Computed values

formula  symmetry  method  bulk modulus [GPa]
BiSb3Zr4O14  R-3m  MACE-MPA-0+D3(BJ) (machine-learned potential)  168